Simulation summary

[GGA-PBEsol] MgTaNbO₆ (P4₂nm), +1.5% biaxial strain parallel to (001): ΔE vs. the undeformed cell = 4.702 meV/atom, average in-plane stress (tensile positive) = 4.681 GPa
[rev-vdW-DF2] ordered Sn₀.₂₅Ge₀.₇₅Te (Pm), -1% biaxial strain parallel to (001): ΔE vs. the undeformed cell = 1.622 meV/atom, average in-plane stress (tensile positive) = -0.782 GPa
[GGA-PBE] SnPbSi₆ (R3m), -1% biaxial strain parallel to (0001): ΔE vs. the undeformed cell = 2.426 meV/atom, average in-plane stress (tensile positive) = -1.574 GPa
[GGA-PBEsol] ordered PbCdS₁.₇₅Se₀.₂₅ (Cm), ε = +2.4% along [001], all other strain components zero: ΔE vs. the undeformed cell = 1.223 meV/atom, applied uniaxial stress (σ > 0 for tension) = 0.707 GPa
[SevenNet-0 (machine-learned potential)] BaLaMn₂Sb₄ (I4mm), +1.2% biaxial strain parallel to (110): ΔE vs. the undeformed cell = 1.639 meV/atom, average in-plane stress (tensile positive) = 0.750 GPa
[GGA-PBE] PbSi₅N₈ (R-3m), -0.75% biaxial strain parallel to (0001): ΔE vs. the undeformed cell = 2.376 meV/atom, average in-plane stress (tensile positive) = -4.668 GPa
[PBE+D3(BJ)] ordered GaSe₀.₆₂₅S₀.₃₇₅ (P3m1), (0001) in-plane biaxial strain of -4.5%, no out-of-plane cell relaxation (remark: doubtful): ΔE vs. the undeformed cell = 41.11 meV/atom
[PET-MAD-S 1.6 (machine-learned potential)] copper indium diselenide (CuInSe₂) (P3m1), (0001) in-plane biaxial strain of +2%, no out-of-plane cell relaxation: ΔE vs. the undeformed cell = 7.913 meV/atom, average in-plane stress (tensile positive) = 2.460 GPa
[PET-OMAD-S (machine-learned potential)] ordered Cd₀.₅Zn₀.₅S (P3m1), uniaxially strained by +2% along [0001]: ΔE vs. the undeformed cell = 2.624 meV/atom, applied uniaxial stress (σ > 0 for tension) = 1.984 GPa
[LDA] ordered InP₀.₄As₀.₄Sb₀.₂ (Imm2), -1.5% biaxial strain parallel to (001): ΔE vs. the undeformed cell = 3.211 meV/atom, average in-plane stress (tensile positive) = -1.264 GPa
[PET-MAD-S 1.6 (machine-learned potential)] HfWTi₂Si₄ (Pm), ε = +1.6% along [100], all other strain components zero: ΔE vs. the undeformed cell = 3.763 meV/atom, applied uniaxial stress (σ > 0 for tension) = 4.920 GPa
[rigid-ion Morse (force field)] ordered Zr₀.₂₅Ti₀.₇₅O₂ (P1), (001) in-plane biaxial strain of +1%, no out-of-plane cell relaxation (remark: doubtful): ΔE vs. the undeformed cell = 3.025 meV/atom, average in-plane stress (tensile positive) = 3.835 GPa
[LAK] cubic perovskite lanthanum aluminate, -0.5% biaxial strain parallel to (001): ΔE vs. the undeformed cell = 0.905 meV/atom, average in-plane stress (tensile positive) = -1.990 GPa
[GGA-PBEsol] Ni₃Cu₅ (Cm), +2.25% biaxial strain parallel to (001): ΔE vs. the undeformed cell = 7.487 meV/atom, average in-plane stress (tensile positive) = 4.619 GPa
[PET-OMAD-S (machine-learned potential)] B₃NP₂ (P3m1), uniaxially strained by -0.75% along [11-20]: ΔE vs. the undeformed cell = 0.558 meV/atom, applied uniaxial stress (σ > 0 for tension) = -2.369 GPa
[rev-vdW-DF2] PdSe₂O₅ (C2/c), under +4.5% shear between [001] and [010]: ΔE vs. the undeformed cell = 2.259 meV/atom, σ_shear = 1.110 GPa
[LDA] Ba2TiSnO6 (P4/mmm), +1% biaxial strain in the (001) plane, other dimensions held: ΔE vs. the undeformed cell = 3.345 meV/atom, average in-plane stress (tensile positive) = 3.996 GPa
[GGA-PBE] ordered Si₀.₂₅Ge₀.₇₅ (P-4m2), (001) in-plane biaxial strain of -3%, no out-of-plane cell relaxation (remark: doubtful: it includes the strain energy of another functional's geometry): ΔE vs. the undeformed cell = 63.09 meV/atom
[GGA-PBEsol] rock-salt tin selenide (Fm-3m), uniaxially strained by -1.5% along [001]: ΔE vs. the undeformed cell = 3.051 meV/atom, applied uniaxial stress (σ > 0 for tension) = -2.399 GPa
[PET-OMat-S (machine-learned potential)] rhombohedral bismuth, (0001) in-plane biaxial strain of -1.5%, no out-of-plane cell relaxation: ΔE vs. the undeformed cell = 3.913 meV/atom, average in-plane stress (tensile positive) = -1.162 GPa
[PBE+D3(BJ)] 1T-hafnium disulfide (P-3m1), (0001) in-plane biaxial strain of +1.6%, no out-of-plane cell relaxation: ΔE vs. the undeformed cell = 5.511 meV/atom, average in-plane stress (tensile positive) = 2.609 GPa
[PET-OMat-S+D3(BJ) (machine-learned potential)] BiSb3Se2Te4 (R3m), -1.5% biaxial strain in the (0001) plane: ΔE vs. the undeformed cell = 2.459 meV/atom, average in-plane stress (tensile positive) = -0.879 GPa
[PET-MAD-S 1.6 (machine-learned potential)] cubic Laves phase NbCo₂, +1% biaxial strain parallel to (001): ΔE vs. the undeformed cell = 2.378 meV/atom, average in-plane stress (tensile positive) = 3.064 GPa
[Tersoff (force field)] GeSi13 (R3m), +2.4% biaxial strain in the (0001) plane: ΔE vs. the undeformed cell = 14.84 meV/atom, average in-plane stress (tensile positive) = 4.754 GPa